1. LaClAt2 in R3m: rev-vdW-DF2 volume 39.0 Å³/atom
2. Li₃Mg in Fm3̄m, no. 225: WC volume 20.2 Å³/atom
3. La₂YAlO₆ in R3̄, no. 148: SevenNet-0 (machine-learned potential) volume 13.4 Å³/atom
4. Ti₄PtGa in I422, no. 97, biaxially strained by +0.8% in the (110) plane: SevenNet-l3i5 (machine-learned potential) volume 17.0 Å³/atom
5. AlSeF in P1̄, no. 2: PET-MAD-S 1.6+D3(BJ) (machine-learned potential) volume 19.0 Å³/atom
6. NiAgCu₂ in P2/m, no. 10: r2SCAN volume 12.7 Å³/atom
7. YbPt₅ in P6/mmm, no. 191: MACE-MPA-0 (machine-learned potential) volume 18.5 Å³/atom
8. SrAg₃ in Pnma, no. 62: MACE-MPA-0 (machine-learned potential) volume 24.6 Å³/atom